Calculated properties

1. Ir(111) (clean surface), surface Ir atom (bonded to 9 Ir, and to 2 C of the adsorbate; 0.2 Å above the adsorbate-free surface's top heavy atom; one of 2 alike) beside reacted MgCp2 (split into C5H5Mg (on Ir) and C5H5 (on Ir)), surface coverage 0.98 nm⁻²: RPBE ΔSCF on r2SCAN+rVV10 geometries (remark: its lab check passed, but had no case like this; other products may be lower) core-level Ir 4f7/2 binding energy (from the Fermi level, calibrated to one measured line) 60.62 eV, core-level Ir 4f7/2 binding-energy shift (relative to the substrate's own line) -0.19 eV